DFT results

RPBE//r²SCAN+rVV10 gives the reaction HF(g) → HF(surface, split or whole) on rearranged form of amorphous InGaZnO4 with OH, after adsorbing 1.7 HF per nm² (1.16 nm² cell) (remark: not checked against measurements; a rebuilt layer, which a real surface needn't reach; one patch of a glass that a learned potential made) a mean energy change of the reaction on going from zero to this coverage of -1.09 eV and an average ΔE of reaction over the coverage range from 0.9 per nm² to the present coverage of -1.41 eV. detailed balance with unit sticking on r²SCAN+rVV10//rev-vdW-DF2 gives MoI3 bound to the silicon-terminated (10-11) face of hexagonal-phase MoSi2 (remark: the same calculation in rev-vdW-DF2 missed its lab check on binding energies; the surface itself rearranges; some starts fell apart, so it may be short-lived) a log10 k_des (s⁻¹) at 200 °C of -27.1, a log10 k_des (s⁻¹) at 300 °C of -19.1 and a log10 k_des (s⁻¹) at 400 °C of -13.5. PBEsol gives the band of the Mo-O stretch of O bonded to Mo and Si (mixed with the Si-O stretch of O bonded to Mo and Si; one mode per cell) at the reacting site after the step O-MoCl4* + NH3 → O-MoCl3(NH2)* + HCl (earlier: MoCl5 binds at O-H and loses Cl as HCl) on low-cristobalite SiO2(101) (single-silanol coverage: 4.9 nm⁻²) (in-plane cell area of 1.6 nm²) (remark: such values missed their lab check in r2SCAN+rVV10; the product may have lower forms) a harmonic wavenumber of 975 cm⁻¹. binary-encounter-Bethe (BEB) theory on Hartree-Fock orbitals with an ωB97M-V threshold gives gaseous Zr(NEtMe) (name: (ethylmethylamido)zirconium) (remark: not checked against measurements; Hartree-Fock's electronic state may differ from DFT's; a ground state's spin is unsure) a Maxwellian electron-impact ionization rate coefficient at Te = 2 eV of 3.3e-15 m³/s, a Maxwellian electron-impact ionization rate coefficient at Te = 3 eV of 1.3e-14 m³/s, a Maxwellian electron-impact ionization rate coefficient at Te = 5 eV of 4.6e-14 m³/s and a Maxwellian electron-impact ionization rate coefficient at Te = 10 eV of 1.6e-13 m³/s. r²SCAN+rVV10 gives the reaction AsH3(g) + CH3* → AsH2* + CH4(g) (exchange with a surface group; the molecule's H atom bonds to the surface group's C atom, and the rest of the molecule stays on the surface) at a surface In atom on otherwise clean (2×4)-reconstructed (001) surface of InP with mixed dimers (neighbouring P site occupied by H, cell area 2.77 nm²) a R(H-C) in the transition-state geometry, new bond of 1.47 angstrom, a TS bond length of the As–H bond that is cleaved of 1.83 angstrom, a TS bond length of the In–C bond that is cleaved of 2.39 angstrom and a νi(TS), lower bound of 1207 cm⁻¹. transition-state theory on optB88-vdW//r²SCAN+rVV10 predicts that tetrakis(dimethylamido)molybdenum adsorbed on a full inhibitor layer of (dimethylamino)trimethylsilane (bound by SiMe3(NMe2) → SiC5H14N* + ½ H2; 2.0 per nm²) on bare Mo(110) (1.54 nm² cell) (remark: not checked against measurements; with estimated vibrations) has a log10 of the molecular desorption rate constant in s⁻¹ at 150 °C of 10.3, a log10 of the molecular desorption rate constant in s⁻¹ at 250 °C of 11.9 and a log10 of the molecular desorption rate constant in s⁻¹ at 350 °C of 13.0. PBE0-D3(BJ)//ωB97X-D3(BJ) gives the MoO2(OH) + Cl⁺ + 2e⁻ channel in the electron ionization of gas-phase MoO2Cl(OH) (remark: not checked against measurements) a thermodynamic energy threshold E_thr at 0 K of 17.25 eV. r²SCAN+rVV10 predicts that the reaction WF6 → WF5* + F* at a full inhibitor layer of aniline (bound by aniline → C6H6N* + ½ H2; 4.5 per nm²), less one molecule per cell, on bare TiN(100) (1.78 nm² cell) has a d(W–F) of the reacting pair at the TS of 2.91 angstrom, a d(W–Ti) of the reacting pair at the TS of 2.67 angstrom and a d(F–Ti) of the reacting pair at the TS of 2.55 angstrom. r²SCAN on r²SCAN+rVV10 geometries predicts that 2H-MoS2:V (P63/mmc, 12.5% Mo-site substitution, [V] = 2.3×10²¹ cm⁻³) (neutral dopants periodically arranged in the layered bulk, cell fixed to the undoped r2SCAN+rVV10 one, spin-orbit interaction omitted) (remark: not checked against measurements) has a Fermi level depth below the valence band maximum (undoped host, rigid-band approximation, same hole concentration) of 0.709 eV and an electronic density of states at EF from the undoped band structure, held rigid with the same number of valence band holes of 8.5e+21 per eV per cm³. ωB97M-V//ωB97X-D3(BJ) predicts that the gas-phase ion-pair formation e⁻ + IrF2Cl → IrF2⁺ + Cl⁻ + e⁻ (remark: not checked against measurements) has a thermodynamic energy threshold E_thr at 0 K of 9.51 eV. r²SCAN+rVV10 on rescaled rev-vdW-DF2 geometries gives Ge in place of one Al atom in the top plane of the Al-terminated Al3Ti(110) surface (remark: the same calculation in rev-vdW-DF2 missed its lab check on pure metals) a substitution energy E_sub (Ge on the Al site, elemental solid reference states) of -0.49 eV and a segregation energy relative to the equivalent site 5.4 Å below the surface (negative if this site is favored) of -0.44 eV. transition-state theory on optB88-vdW//r²SCAN+rVV10 gives (dimethylamino)trimethylsilane adsorbed on β-Si3N4(0001) with 6.0 Cl and 6.0 NH per nm² (1.50 nm² cell) (remark: not checked against measurements) a log10 of the molecular desorption rate constant in s⁻¹ at 150 °C of 10.9, a log10 of the molecular desorption rate constant in s⁻¹ at 250 °C of 12.0, a log10 of the molecular desorption rate constant in s⁻¹ at 350 °C of 12.7 and a log10 of the molecular desorption rate constant in s⁻¹ at 450 °C of 13.1. LAK ΔSCF on r²SCAN geometries gives an In atom (with a share of the trapped electrons; neighbours O at 2.12, 2.14, 2.23 and 2.33 Å; nearest metal Zn at 2.57 Å; 2.33 Å from the defect) at interstitial H (charge -1; as a hydroxyl; nearest metals In at 2.3 Å, Zn at 2.4 Å, In at 2.6 Å, In at 2.7 Å and In at 3.4 Å) in amorphous In-Ga-Zn-O (In:Ga:Zn = 4:1:1) (remark: not checked against measurements; a learned potential made the glass; it may ionize in a larger cell; metals trap two of the electrons, and in HSE06 such forms are almost never as stable as charge +1; includes a lasting rearrangement of the glass; without the cell's charged background, about 0.2 eV higher per unit of positive charge) a ΔBE(In 3d) relative to the In mean in the defect-free film of -0.77 eV. PBEsol gives monoclinic Hf0.5Zr0.5O2 (P21/c) (on a (011) polar-phase template at 0% epitaxial strain, in its own energetically favored orientation, one Hf16Zr16O64 quasirandom configuration) (remark: not checked against measurements) a mean strain-clamped static permittivity, electronic plus ionic of 24.7, a static permittivity normal to the film (at fixed strain, with its long axis at about 45° to the film's normal, its twofold axis in the film's plane and the normal within its acute angle) of 20.8, a ⟨ε∞⟩ of 5.14, a smallest principal value of εr^S (static) of 17.6, a middle eigenvalue of the static dielectric tensor at fixed strain of 26.2 and a highest principal static relative permittivity at constant strain of 30.4. r²SCAN-D4//ωB97X-D3(BJ) gives the splitting of a free CF3OCH3 molecule into neutral CF3OCH2 and H fragments (parent molecule: methyl trifluoromethyl ether) (remark: not checked against measurements) a bond dissociation energy at 0 K of 4.05 eV. r²SCAN+rVV10 gives GaEt3 adsorbed on bare Pt(111) (coverage 0.94 per nm², intact) (remark: at best metastable, as a reacted form is lower in r2SCAN+rVV10) a net Bader charge of the adsorbate of 0.08 e and an adsorption-induced work function change of -0.59 eV.